Computed values

crystal & symmetry & case & functional & remark & result \\
\hline
gas-phase reaction Cu(hfac)2 + H2 → CuH(hfac) + Hhfac & - & hfac: hexafluoroacetylacetonato & transition-state theory on PBE0-D3(BJ) & not checked against measurements; the saddle lies below the separated products; oxidative addition wasn't searched & log10 of the rate per molecule in s⁻¹ at a co-reactant partial pressure of 100 Pa and 200 °C -7.7; log10 of the rate per molecule in s⁻¹ at a co-reactant partial pressure of 100 Pa and 300 °C -5.5; log10 of the rate per molecule in s⁻¹ at a co-reactant partial pressure of 100 Pa and 400 °C -4.0 \\
SiCl4/Si(100)-(2×1) with OH and H on opposite ends of each dimer and every OH on the same side of the row & - & molecularly adsorbed at 0.85 per nm² & r2SCAN+rVV10 & - & substrate deformation energy E_def,sub 0.02 eV; deformation energy of the adsorbate 0.00 eV; adsorbate-surface interaction energy E_int at the adsorbed geometry -0.38 eV; nonlocal dispersion contribution to the adsorption energy -0.26 eV; zero-point energy change upon adsorption (ΔZPE) 0.01 eV; maximum harmonic frequency of the adsorbate 611 cm-1 \\
amorphous form of InGaZnO4 & - & Zn atom (bonded to 5 O; to 4 O without the defect; 3.18 Å from the defect) at interstitial H (charge +1; as a hydroxyl; nearest metals Zn at 2.2 Å, In at 2.6 Å, Ga at 2.7 Å, In at 2.8 Å and Ga at 2.9 Å) & HSE06 on r2SCAN geometries & such values missed their lab check; a learned potential made the glass & ⁶⁷Zn quadrupolar coupling constant C_Q -30.4 MHz \\
surface-fluorinated (-111)-oriented monoclinic HfO2 (fluorine areal density 18.3 nm⁻²) & - & I atom (in HfI3; bonded to Hf; one of 3 alike) of reacted HfI4 (split into HfI3 (on F) and I (on Hf)), 0.76 nm⁻² coverage & r2SCAN on r2SCAN+rVV10 geometries & the surface is metastable, as it has a lower form; other products may be lower & initial-state Bader charge of I (no core hole) -0.48 e; Bader charge of I with the core hole (hole charge included) 0.16 e; screening electrons gained by the adsorbate with the core hole (Bader count, which overstates charge transfer) 0.15; max–min spread in initial-state I 3d5/2 chemical shifts among like atoms 0.05 eV \\
(La, Al) co-doped Ruddlesden-Popper Sr2TiO4 (2 La on Sr sites and 2 Al on Ti sites per 4 formula units) & - & lowest arrangement found, stress-free, space group Pmma & HSE06 on r2SCAN+rVV10 geometries & not checked against measurements & calculated E_g 4.75 eV \\
gas-phase ion-pair formation e⁻ + TeCl(NMe2) → TeCl⁻ + NMe2⁺ + e⁻ & - & - & ωB97M-V//ωB97X-D3(BJ) & not checked against measurements; a ground state's spin is unsure; the ion is taken intact, though it has a lower isomer & reaction threshold energy from thermochemistry at 0 K 8.44 eV \\
gaseous W(vinyl)Cl5 & - & name: pentachloro(vinyl)tungsten & ωB97M-V//ωB97X-D3(BJ) & - & C 2p contribution to the orbital from which the electron is removed in vertical ionisation 81 %; Cl 3p contribution to the orbital from which the electron is removed in vertical ionisation 15 %; RMS radius of the vertically ionized orbital 1.7 Å \\
Ta3Be2 intermetallic & P4/mbm, No. 127 & DFT-r2SCAN optimised crystal structure & hybrid DFT (HSE06) & - & resistivity–mean free path product for transport along a, constant-λ approximation 12.1 ×10⁻¹⁶ Ω m²; ρλ along the c axis at constant λ 6.81 ×10⁻¹⁶ Ω m²; ρλ product (constant mean free path, from the direction-averaged conductivity) 9.61 ×10⁻¹⁶ Ω m² \\
gas-phase electron-impact dissociative ionization PH(SiH3) + e⁻ → SiH3⁺ + PH + 2e⁻ & - & - & PBE0-D3(BJ)//ωB97X-D3(BJ) & not checked against measurements & reaction threshold energy from thermochemistry at 0 K 11.04 eV \\
2H-MoS2 & P63/mmc & interstitial Li & r2SCAN+rVV10 & - & net atomic charge of Li from Bader analysis, defect charge state +1 0.89 e \\
the gas-phase dissociative electron attachment e⁻ + Ta(O)H → TaO + H⁻ & - & - & CCSD(T)//ωB97X-D3(BJ) & not checked against measurements; a ground state's spin is unsure & reaction threshold energy from thermochemistry at 0 K 1.64 eV \\
saddle point for the gas-phase TiF4 + Al(C2H5)3 → Ti(C2H5)F3 + Al(C2H5)2F ligand-exchange reaction & - & step 2 of 2 on the singlet surface & ωB97X-D3(BJ) & - & aluminum–fluorine distance for the bond that the reaction forms 1.72 Å; MBO(Al–F) for the bond formed during the reaction 0.78 \\
atomic Cl adsorbed on diamond(111), with one H on each top C atom & - & adsorbate density 1.14 nm^-2 & RPBE-D3//r2SCAN+rVV10 & not checked against measurements; the gap nearly closes, so it's sensitive to the cell and method & adsorption energy, negative when adsorption is favourable -1.33 eV; adsorption energy E_ads, with ½ E(Cl2) as the adsorbate reference -0.03 eV \\
antiparallel bilayer of HfS2 on H-MoTe2 in AbA CbA stacking & - & sites labeled bottom to top, uppercase for anions and lowercase for cations, strained to the same lattice parameter & DFT (LDA) & not checked against measurements; rough, as the gap is nearly or fully closed & relative energy with respect to AbA BaC stacking -22.55 meV per unit cell; interlayer spacing d (between the facing atomic planes) 2.992 Å; electrostatic potential difference (vacuum above minus vacuum below) -389.3 mV; rigid-layer shear mode frequency 18.4 cm-1; out-of-plane rigid-layer mode frequency 31.6 cm-1 \\
gas-phase dissociation ZrEtCl2⁻ (rearranged) → ZrCl2⁻ + C2H5 & - & - & ωB97M-V//ωB97X-D3(BJ) & not checked against measurements; a ground state's spin is unsure & dissociation energy at 0 K 2.45 eV \\
P42/nmc-phase Hf0.5Zr0.5O2 whose cation sites are 6.25% Al and whose O sites are 1.56% vacant, the vacancies compensating the dopant & - & epitaxially strained to the (111) plane of the polar phase at +1% biaxial strain, in its own lowest-energy orientation, single Hf15Zr15Al2O63 SQS & r2SCAN+rVV10 & the tetragonal cell is distorted, and is tetragonal only on average & average Bader charge of Al 2.58 e; average Bader charge of Hf 2.72 e; average Bader charge of Zr 2.70 e; average Bader charge of O -1.37 e \\
hydroxylated m-ZrO2(-111) surface (4.5 bridging OH/nm²) & - & HfCl4 adsorbed on a full inhibitor layer of bis(dimethylamino)dimethylsilane (bound by SiMe2(NMe2)2 + H* → SiC4H12N* + C2H7N; 2.3 per nm²), less one molecule per cell,, A = 1.33 nm² per cell & ωB97M-V//r2SCAN+rVV10 & not checked against measurements; includes a rearrangement of the surface & molecular ΔE_ads (negative for binding) -3.58 eV \\
ζ-Nb2O5 & - & In incorporated on the Nb sublattice & DD-RSH-CAM & - & shortest In–O bond length, q = 0 2.00 Å; In off-site displacement, q = 0 0.26 Å; shortest In–O bond length, q = -1 2.08 Å; In off-site displacement, q = -1 0.17 Å; shortest In–O bond length, q = -2 2.05 Å; In off-site displacement, q = -2 0.09 Å \\
a shorted capacitor of wurtzite AlN (0001) between SrO-ended SrNbO3(001) electrodes & - & 8 cation planes thick, cubic perovskite SrNbO3 strained to fit the film, abrupt single-domain model & PBEsol on r2SCAN+rVV10 geometries & the same calculation in r2SCAN+rVV10 missed its lab check; the electrode is strained by up to 5.7%; an electrode reconstructed; sensitive to spin; includes any change in the interface's bonding & ΔΦ_B for electrons (P away from electrode − P toward electrode) 2.86 eV \\
the reaction SiCl4* → SiCl3* + Cl* on Ni-terminated δ-Ni2Si(100) (axes b < a < c) & - & - & harmonic transition-state theory on RPBE//rev-vdW-DF2 & the saddle is mainly another motion than the bond's breaking & base-10 logarithm of the forward reaction rate constant in s⁻¹ at 200 °C 7.3; base-10 logarithm of the forward reaction rate constant in s⁻¹ at 300 °C 8.2; base-10 logarithm of the forward reaction rate constant in s⁻¹ at 400 °C 8.8; lg(k_rev/s⁻¹) at 300 °C, site-normalised, unit coverages -1.0; log10 of the reactive sticking coefficient at 300 °C -9.3 \\
gas-phase ion-pair formation e⁻ + Ir(C5Me5)(cod) → Ir(C5Me5)⁻ + cod⁺ + e⁻ & - & cod: 1,5-cyclooctadiene & B2GP-PLYP-D3(BJ)//ωB97X-D3(BJ) & not checked against measurements & reaction threshold energy from thermochemistry at 0 K 13.29 eV \\
reaction W((CH3)3CN)2(N(CH3)2)* → W((CH3)3CN)2* + N(CH3)2* on Si-terminated tetragonal WSi2(112) & - & - & RPBE//rev-vdW-DF2 & the barrier may be too low, as DFT didn't follow the whole path & E_TS − E_IS, with the adsorbed reactant as initial state 0.16 eV \\
β-Ga2O3 & - & Hg incorporated on the Ga sublattice, most stable configuration of each charge state & DFT (r2SCAN) & the supercell may bias an open shell's anisotropy; not checked against measurements & lowest principal value of the force dipole tensor at defect charge q = 0 (positive when it dilates the crystal) 10.3 eV; intermediate eigenvalue of the elastic dipole tensor in charge state 0 (positive for lattice expansion) 12.1 eV; maximum eigenvalue of the elastic dipole tensor P_ij for q = 0 (positive = expansive) 17.5 eV \\
rutile (110) TiO2/GeO2 SL & - & 2 and 2 cation planes in turn, stress-free, space group Pmma, the ideal rutile cell's axes a ≤ b & PBEsol on r2SCAN+rVV10 geometries & not checked against measurements & average Born effective charge of O along the a axis -2.54 e; mean Born effective charge Z*_bb of O -2.54 e; average c-axis Born charge of oxygen -3.03 e \\